Q: What does PBEsol give for intermetallic Y4Zn3Sn(10-10) (R-3m, no. 166) (5.8 Å thick)?
A: The E_vac − EF is 3.39 eV.

Q: What does r2SCAN give for intermetallic Ba2Al(1 1 0) (C2/m, no. 12) (8.8 Å thick) (remark: doubtful: a label or description may not fit the structure that was computed)?
A: The E_vac − EF is 2.23 eV.

Task: estimate the LDA result for hexagonal zirconium monoxide(10-11) (10.4 Å thick).
Answer: E_vac − EF 3.51 eV

Task: estimate the r2SCAN result for a sheet of MoVSe2Te2 (Pm, no. 6) (2L) (remark: doubtful).
Answer: E_vac − EF 5.24 eV

Q: What does r2SCAN+SOC give for a (1 0 0) slab of lanthanum platinum zinc silicide LaPt2ZnSi (P4/nmm, no. 129) (6.3 Å thick)?
A: The E_vac − EF is 3.77 eV.

Q: What does LDA give for intermetallic YCuIn(10-10) (P-62m, no. 189) (6.4 Å thick)?
A: The E_vac − EF is 3.49 eV.

Q: What does r2SCAN+rVV10 give for intermetallic Hf2CoNi6(0 0 1) (C2/m, no. 12) (11.9 Å thick)?
A: The E_vac − EF is 4.96 eV.

Task: estimate the PBEsol result for a (1 0 0) slab of zirconium tantalum carbide Zr4TaC4 (I4/m, no. 87) (10.9 Å thick).
Answer: E_vac − EF 3.37 eV